First-principles data

r²SCAN+rVV10 run on N adsorbed on clean Ru(0001), coverage 11.9 nm⁻², 0.76 nm² cell (remark: a rebuilt layer, which a real surface needn't reach; from a provisional projection) finished: mean ICOHP of the intact back bonds to Ru before the modification (surface Ru bonded to 1 N of the added atoms) = -1.52 eV, mean ICOHP of the intact back bonds to Ru after the modification (surface Ru bonded to 1 N of the added atoms) = -1.36 eV